RS-DDH predicts that a niobium atom occupying a zirconium lattice site (next to 4 S and 2 Se) in ZrSSe in Pm (sublattice concentration 1/8) (remark: doubtful) has a net spin magnetization integrated over the cell of 1 μB and a maximum local spin moment of 0.529 μB. mBJ predicts that a neutral native oxygen interstitial in Sc3Al3WO12 in R3 (38 atoms/cell) has a net spin magnetization integrated over the cell of 2 μB and a maximum local spin moment of 0.827 μB. PBEsol+SOC predicts that a silicon atom occupying a phosphorus lattice site in Na2ThP2 in P-3m1 (sublattice concentration 1/18) has a net spin magnetization integrated over the cell of 0.983 μB, a maximum local spin moment of 0.148 μB and a maximum on-site orbital magnetic moment (absolute value) of 0.017 μB. mBJ predicts that the neutral nitrogen vacancy (site 1 of 2) in β-Si3N4 (28 atoms/cell) has a net spin magnetization integrated over the cell of 1 μB and a maximum local spin moment of 0.111 μB.